Simulation summary

amorphous InGaZnO4 quenched at 270 K/ps, Ga atom (bonded to 5 O; to 4 O without the defect; 2.95 Å from the defect) at interstitial H (charge -1; as a hydroxyl; nearest metals Zn at 2.6 Å, In at 2.7 Å, In at 2.7 Å, In at 2.7 Å and In at 2.9 Å) / HSE06 on r2SCAN geometries (remark: such values missed their lab check; a learned potential made the glass; it may ionize in a larger cell; metals trap two of the electrons, and in HSE06 such forms are almost never as stable as charge +1; the sign means little, as η is near 1) / ⁷¹Ga quadrupolar coupling constant C_Q -16.5 MHz